ωB97M-V/SMD//B3LYP-D4 gives the first transition state in the aqueous cleavage of the Zr-N bond of ZrF3-NH2 (a cluster model of the oxidised surface of a nitride of Zr) by HF with H3O⁺ (3 further explicit waters, etchant at 1 mol/L, its parts already together, a path on which the metal first binds the new group; at this point: Zr-F forms and H transfer) a Zr–N(leaving group) Wiberg bond index of 0.41, an IAO charge on the central Zr atom of 1.86 e, a partial charge on the leaving nitrogen from intrinsic atomic orbital analysis of -0.77 e and a Wiberg bond order of the Zr–F bond being formed of 0.11.